aluminium antimonate in Pbcn, #60 / DFT-r2SCAN / κ_ph,a (300 K, r2SCAN BTE): 38.99 W/(m·K) / κ_L along b at 300 K (r2SCAN, phonon BTE): 23.36 W/(m·K) / κ_ph ∥ c (300 K, BTE, r2SCAN): 32.06 W/(m·K) / phonon mean-free-path at a normalised accumulated thermal conductivity of 0.5 at 300 K (Peierls–Boltzmann equation, r²SCAN): 103.6 nm / κ_L (avg., isotopically pure, 300 K, r2SCAN-BTE): 31.91 W/(m·K) / four-phonon scattering rate of heat-carrying phonons normalized to their total rate at 300 K (Boltzmann equation, r2SCAN functional): 1.5 %